Calculated properties

According to scalar-relativistic Hartree-Fock, an isolated pair of neutral Zr and Lu atoms (lowest electronic state found, head-on collision, by centre-of-mass energy) (remark: not checked against measurements) has a classical turning point at 1 eV of 2.236 Å, a classical turning point at 3 eV of 2.061 Å, a classical turning point at 10 eV of 1.752 Å, a classical turning point at 30 eV of 1.475 Å, a classical turning point at 100 eV of 1.179 Å and a classical turning point at 300 eV of 0.935 Å.
According to scalar-relativistic ωB97M-V, an isolated neutral He–Ga atom pair (lowest electronic state found, head-on collision, vs. center-of-mass energy) (remark: not checked against measurements) has a classical turning point at 1 eV of 1.726 Å, a classical turning point at 3 eV of 1.385 Å, a classical turning point at 10 eV of 1.065 Å, a classical turning point at 30 eV of 0.818 Å, a classical turning point at 100 eV of 0.569 Å and a classical turning point at 300 eV of 0.3751 Å.
At the scalar-relativistic PBE0 level, an isolated pair of neutral H and Br atoms (lowest electronic state found, head-on collision, by centre-of-mass energy) (remark: not checked against measurements) shows a classical turning point at 1 eV of 1.002 Å, a classical turning point at 3 eV of 0.951 Å, a classical turning point at 10 eV of 0.838 Å, a classical turning point at 30 eV of 0.679 Å, a classical turning point at 100 eV of 0.4686 Å and a classical turning point at 300 eV of 0.298 Å.
According to scalar-relativistic ωB97M-V, an isolated neutral Y–Cs atom pair (lowest electronic state found, head-on collision, vs. center-of-mass energy) (remark: not checked against measurements) has a classical turning point at 1 eV of 2.603 Å, a classical turning point at 3 eV of 2.316 Å, a classical turning point at 10 eV of 1.974 Å, a classical turning point at 30 eV of 1.645 Å, a classical turning point at 100 eV of 1.290 Å and a classical turning point at 300 eV of 0.980 Å.
According to scalar-relativistic MP2, an isolated neutral H–Te atom pair (lowest electronic state found, head-on collision, vs. center-of-mass energy) (remark: not checked against measurements) has a classical turning point at 1 eV of 1.191 Å, a classical turning point at 3 eV of 1.122 Å, a classical turning point at 10 eV of 0.975 Å, a classical turning point at 30 eV of 0.780 Å, a classical turning point at 100 eV of 0.539 Å and a classical turning point at 300 eV of 0.3593 Å.
According to scalar-relativistic CCSD(T), an isolated neutral Na–Ga atom pair (lowest electronic state found, head-on collision, vs. center-of-mass energy) (remark: not checked against measurements) has a classical turning point at 1000 eV of 0.4383 Å and a classical turning point at 3000 eV of 0.2887 Å.
At the scalar-relativistic ωB97M-V level, an isolated neutral Be–Sc atom pair (lowest electronic state found, head-on collision, vs. center-of-mass energy) (remark: not checked against measurements) shows a classical turning point at 1 eV of 1.969 Å, a classical turning point at 3 eV of 1.648 Å, a classical turning point at 10 eV of 1.215 Å, a classical turning point at 30 eV of 0.948 Å, a classical turning point at 100 eV of 0.691 Å and a classical turning point at 300 eV of 0.4602 Å.
At the scalar-relativistic Hartree-Fock level, an isolated pair of neutral S and Sc atoms (lowest electronic state found, head-on collision, by centre-of-mass energy) (remark: not checked against measurements) shows a classical turning point at 1 eV of 1.744 Å, a classical turning point at 3 eV of 1.664 Å, a classical turning point at 10 eV of 1.492 Å, a classical turning point at 30 eV of 1.242 Å, a classical turning point at 100 eV of 0.951 Å and a classical turning point at 300 eV of 0.704 Å.
At the scalar-relativistic LDA level, an isolated neutral O–I atom pair (lowest electronic state found, head-on collision, vs. center-of-mass energy) (remark: not checked against measurements) shows a classical turning point at 1 eV of 1.450 Å, a classical turning point at 3 eV of 1.403 Å, a classical turning point at 10 eV of 1.296 Å, a classical turning point at 30 eV of 1.142 Å, a classical turning point at 100 eV of 0.925 Å and a classical turning point at 300 eV of 0.691 Å.
According to scalar-relativistic LDA, an isolated neutral Ti–Br atom pair (lowest electronic state found, head-on collision, vs. center-of-mass energy) (remark: not checked against measurements) has a classical turning point at 1000 eV of 0.545 Å and a classical turning point at 3000 eV of 0.3801 Å.
According to scalar-relativistic CCSD(T), an isolated pair of neutral O and Mg atoms (lowest electronic state found, head-on collision, by centre-of-mass energy) (remark: not checked against measurements; less sure, as one determinant describes the pair poorly) has a classical turning point at 1 eV of 1.369 Å.
At the scalar-relativistic r2SCAN level, an isolated neutral Be–Rb atom pair (lowest electronic state found, head-on collision, vs. center-of-mass energy) (remark: not checked against measurements) shows a classical turning point at 1 eV of 2.321 Å, a classical turning point at 3 eV of 1.902 Å, a classical turning point at 10 eV of 1.411 Å, a classical turning point at 30 eV of 1.101 Å, a classical turning point at 100 eV of 0.785 Å and a classical turning point at 300 eV of 0.538 Å.
According to scalar-relativistic CCSD(T), an isolated neutral Mg–Hf atom pair (lowest electronic state found, head-on collision, vs. center-of-mass energy) (remark: not checked against measurements; lacks spin-orbit coupling, which matters here) has a classical turning point at 3 eV of 2.064 Å, a classical turning point at 10 eV of 1.651 Å, a classical turning point at 30 eV of 1.329 Å and a classical turning point at 100 eV of 1.017 Å.
According to scalar-relativistic LDA, an isolated pair of neutral Mn and Kr atoms (lowest electronic state found, head-on collision, by centre-of-mass energy) (remark: not checked against measurements) has a classical turning point at 1000 eV of 0.567 Å and a classical turning point at 3000 eV of 0.3927 Å.
According to scalar-relativistic Hartree-Fock, an isolated neutral Y–Cd atom pair (lowest electronic state found, head-on collision, vs. center-of-mass energy) (remark: not checked against measurements) has a classical turning point at 1000 eV of 0.689 Å and a classical turning point at 3000 eV of 0.4846 Å.
At the scalar-relativistic LDA level, an isolated neutral Be–Ga atom pair (lowest electronic state found, head-on collision, vs. center-of-mass energy) (remark: not checked against measurements) shows a classical turning point at 1 eV of 1.666 Å, a classical turning point at 3 eV of 1.494 Å, a classical turning point at 10 eV of 1.234 Å, a classical turning point at 30 eV of 0.955 Å, a classical turning point at 100 eV of 0.688 Å and a classical turning point at 300 eV of 0.4903 Å.